Calculated properties

* amorphous In-Ga oxide (In:Ga = 1:2), O vacancy holding one H (charge 0; as H on metal; the missing O was bonded to 4 Ga; nearest metals Ga at 1.7 Å, Ga at 2.0 Å, Ga at 2.1 Å, Ga at 2.1 Å and Ga at 3.3 Å): r²SCAN (remark: not checked against measurements; a learned potential made the glass; this form is never the stable one in HSE06) standard deviation of the whole ESR pattern from In, Ga and H hyperfine splittings 72.3 mT, standard deviation of the whole ESR pattern from In, Ga and H hyperfine splittings (without the nucleus that adds most) 37.2 mT, participation ratio of the spin (as a share of a cell of about 180 atoms) 0.042
* Bi3SbTe6 in No. 166, point defect As_i, an ordered alloy: r2SCAN+rVV10 with HSE06 band edges (remark: a lower state may be missing; this method missed its lab check on levels) zero phonon line (hole capture at charge -1) 0.39 eV
* amorphous Al2O3 on SnO(001), Al atom (bonded to 4 O at 1.87 to 1.94 Å and 1 Sn at 2.66 Å; 1.3 Å from the defect's centre; 0.6 Å into the amorphous Al2O3 from the interface) at a regular Sn-Al bond with added H (charge +1; 0.3 Å into the SnO from the interface) in a stack: HSE06 ΔSCF on HSE06+D3(BJ) geometries (remark: atoms' shifts narrowly missed their lab check; one small model of the interface; the passivant doesn't stay bonded at the defect; the named bond stays whole, and another breaks; the frozen core made Al's shifts 12% off in test molecules) core-level Al 2p binding-energy shift (relative to the mean line inside the amorphous Al2O3 without the defect) 0.66 eV
* dissociation of adsorbed Ni(C2H5)Cl into adsorbed Ni(C2H4)Cl and H on Ni(111): harmonic transition-state theory on r2SCAN+rVV10//rev-vdW-DF2 (remark: the same calculation in rev-vdW-DF2 missed its lab check on barriers) log10 of the forward rate constant in s⁻¹ (200 °C) 6.1, log10 of the forward rate constant in s⁻¹ (300 °C) 7.1, log10 of the forward rate constant in s⁻¹ (400 °C) 7.9, log10 of the backward rate constant in s⁻¹ (300 °C, per site at unit coverages) 3.4
* amorphous Ga-Zn oxide (Ga:Zn = 2:1), Zn atom (neighbours O at 1.88, 1.88 and 1.91 Å; nearest metal Ga at 2.75 Å; 1.91 Å from the defect) at an O vacancy (charge +1; the missing O was bonded to 2 Ga and 1 Zn; nearest metals Ga at 1.8 Å, Zn at 1.9 Å, Ga at 2.2 Å, Ga at 2.7 Å and Zn at 3.3 Å): HSE06 on r2SCAN geometries (remark: not checked against measurements; a learned potential made the glass; the isotropic part lacks core polarization; this form is never the stable one in HSE06) isotropic ⁶⁷Zn hyperfine coupling 49.2 MHz, principal ⁶⁷Zn hyperfine value (smallest in size) 39.9 MHz, principal ⁶⁷Zn hyperfine value (middle in size) 41.6 MHz, principal ⁶⁷Zn hyperfine value (largest in size) 66.1 MHz
* elementary step SiH3Cl(ads) → SiH3(ads) + Cl(ads) on CsCl-structured RuSi(110) terminated by both Ru and Si, at CO precoverage of 6.2 nm⁻², 0.97 nm² cell: optB88-vdW//rev-vdW-DF2 (remark: the same calculation in rev-vdW-DF2 missed its lab check on clean surfaces' barriers; the surface itself rearranges) reverse activation barrier from the separately adsorbed products 0.91 eV
* second transition state in the aqueous cleavage of the Si-As bond of SiH2(OH)-AsH2 (a cluster model of arsenic-doped silicon) by HF with H3O⁺, 3 further explicit waters, etchant at 1 mol/L, its parts already together, associative path; at this point: H transfer: ωB97M-V/SMD//B3LYP-D4 Si-As Wiberg bond order (bond to the leaving group) 0.86, intrinsic atomic orbital charge on the central Si 1.07 e, intrinsic atomic orbital charge on the leaving As 0.20 e
* S on As's site with added H near the interface of Al2O3 on As-terminated In0.5Ga0.5As(001), 4.0 Å into the In0.5Ga0.5As from interface 1, the upper As-terminated (001) face of In0.5Ga0.5As against Al2O3: HISS (remark: one site in one model; shallow levels aren't counted; its depth differs with its charge) stable charge with the Fermi level at the VBM of In0.5Ga0.5As 2 e, stable charge with the Fermi level at the CBM of In0.5Ga0.5As 0.00 e
* cluster of 5 Fe atoms on Rh(111), lowest flat-lying form: PBEsol (remark: its magnetic state differs between methods) shortest Fe-Fe distance within the cluster 2.40 Å, shortest distance to a surface Rh atom 2.36 Å, net Bader charge on the cluster 1.48 e, net Hirshfeld spin moment on the cluster 8.9 μB, adhesion energy against the free cluster frozen in this shape (positive if bound) 13.86 eV
* vacant oxygen site near the boundary between the Al2O3 overlayer and arsenic-terminated GaAs(001), 1.8 Å into the amorphous Al2O3 from interface 1, the upper As-terminated (001) face of GaAs against Al2O3, total charge 0, reaction: the O vacancy + H2 → 2 H on its cations: r2SCAN+rVV10 (remark: one path at one site in one model; not checked against measurements) reaction energy (final less initial state) -0.54 eV
* diffusion of the pair of substitutional S and a vacancy on Si sites along the coherent interface of C54 TiSi2(001) with O-terminated α-quartz SiO2(0001), matched at 1:1 surface cells, rotated by 0.1°, SiO2 strained by -2.9% and -3.4%, with a the shortest axis and c the longest: PBEsol (remark: the same calculation in r2SCAN missed its lab check; an idealized interface; may depend on the cell's width) migration barrier (along [110]) 2.14 eV, migration barrier (in the plane, perpendicular to [110]) 2.14 eV, migration barrier in the easiest direction minus the bulk's 1.15 eV, migration barrier in the easiest direction minus the bulk's, plus the segregation energy -1.61 eV
* CH3CH(CH2)CH3 loss from adsorbed Cu(CH3CH(CH2)CH3) to give Cu* + CH3CH(CH2)CH3* on Al/Cu-terminated η2-CuAl(001) (b < c < a setting): harmonic transition-state theory on rev-vdW-DF2 (remark: this method missed its lab check on barriers) log10 of the forward rate constant in s⁻¹ (200 °C) 4.9, log10 of the forward rate constant in s⁻¹ (300 °C) 6.2, log10 of the forward rate constant in s⁻¹ (400 °C) 7.1, log10 of the backward rate constant in s⁻¹ (300 °C, per site at unit coverages) 6.5
* GB diffusion of Zr in the Σ5 (210)[001] symmetric tilt GB of fcc Cu: RPBE (remark: the same calculation in r2SCAN missed its lab check) segregation energy from its most stable site in bulk Cu (negative if bound) -1.14 eV
* Al3Cu2 in No. 164, Cl at a vacancy of Cu near Cu on Al's site, replacing one 1a Al atom: r²SCAN distance from the Cl defect atom to the nearest Cu site of the perfect lattice 1.01 Å
* amorphous Ga-Zn oxide (Ga:Zn = 5:1), Ga atom (with a share of the trapped electrons; neighbours O at 1.85, 1.90 and 1.95 Å; nearest metal Ga at 2.39 Å; 1.49 Å from the defect) at an O vacancy (charge 0; the missing O was bonded to 3 Ga; nearest metals Ga at 1.5 Å, Ga at 1.6 Å, Ga at 2.8 Å, Ga at 3.1 Å and Ga at 3.7 Å): r2SCAN ΔSCF (remark: not checked against measurements; a learned potential made the glass) core-level Ga 2p binding-energy shift (relative to its element's mean in the defect-free film) -0.21 eV
* the gas-phase silylation SiH2I2 + Si2Cl6 → SiH2ISiCl3 + SiCl3I: ωB97M-V//ωB97X-D3(BJ) (remark: not checked against measurements; a lower saddle may exist) activation enthalpy at 298 K (from separated reactants, singlet path) 283.2 kJ/mol
* amorphous In-Ga-Zn oxide (In:Ga:Zn = 1:3:2), Ga atom (bonded to 5 O; 3.06 Å from the defect) at interstitial H (charge -1; as H on metal; nearest metals Ga at 1.6 Å, Zn at 1.8 Å, Ga at 3.1 Å, In at 3.2 Å and Ga at 3.3 Å): r²SCAN (remark: such values missed their lab check; a learned potential made the glass; usually not the lowest form at this charge) quadrupole coupling C_Q of ⁷¹Ga -29.8 MHz, field-gradient asymmetry η 0.81
* Ta in P42/mnm, interstitial Mn: r²SCAN (remark: not checked against measurements) solution energy (against bulk Mn) 2.02 eV
* β-CSi, nearest-neighbor C_Si–N_C pair, 3C polytype, charge 0, spin 1/2, about C3v symmetry, nucleus: C with 4 Si at 1.87 to 1.89 Å, 3.55 Å from the atom with the most spin, mean of 3 alike: r2SCAN on HSE06 geometries (remark: in a test radical the isotropic part was over 25% off the all-electron value) isotropic ¹³C hyperfine coupling a 9.59 MHz, axial ¹³C hyperfine coupling b (A∥ = a + 2b) 0.20 MHz
* hydroxylated (-111)-oriented monoclinic HfO2 surface with 2.3 × 10¹⁴ terminal and 2.3 × 10¹⁴ bridging OH per cm², band of the C-F stretch of CF bonded to C and two F (one mode per cell) at the reacting site after the step OH* + CF3COOH → O2CCF3* + H2O, 1.3 nm² cell: PBEsol (remark: not checked against measurements; the product may have lower forms) infrared intensity (per cell, field normal to the surface) 100 km/mol
* ordered Hf0.5Zr0.5O2 in No. 7, nearest-neighbor W_Hf–v_Hf pair, polar orthorhombic phase, Hf and Zr in alternate (001) planes, charge -3, spin 1/2, about C1 symmetry, nucleus: Zr with 7 O at 1.94 to 2.46 Å, 3.87 Å from the atom with the most spin: PBEsol on HSE06 geometries (remark: hardly checked against measurements for such a metal; the isotropic part is numerically unsure by about 3 MHz; the isotropic part lacks core polarization) isotropic ⁹¹Zr hyperfine coupling a -6.71 MHz
* NbSi2 in No. 180, point defect Pd_Si: PBEsol on r2SCAN geometries (remark: not checked against measurements) solution energy (against bulk Pd and bulk Si) 1.18 eV
* transition state for the gas-phase ligand-exchange reaction NiCl2 + GeH4 → NiHCl + GeH3Cl, triplet path: ωB97X-D3(BJ) magnitude of the imaginary frequency 193 cm-1, Ni-Ge distance (additional bond between the two reactants) 2.97 Å, Ni-Ge Mayer bond order (additional bond between the two reactants) 0.20, total Hirshfeld charge on the first reactant's atoms -0.10 e, net spin population on the first reactant's atoms 1.84
* amorphous 2:1:3 indium-gallium-zinc oxide, H atom (of a hydroxyl; nearest O at 0.981 and 2.13 Å; its O has Zn at 2.06 Å (which has 4 O), In at 2.28 Å (5 O), In at 2.38 Å (5 O)) at interstitial H (charge +1; as a hydroxyl; nearest metals Zn at 2.4 Å, In at 2.7 Å, In at 2.7 Å, Zn at 2.9 Å and Zn at 3.0 Å): r²SCAN (remark: such values missed their lab check, which had only other elements; a learned potential made the glass) quadrupole coupling C_Q of ²H 0.252 MHz, field-gradient asymmetry η 0.04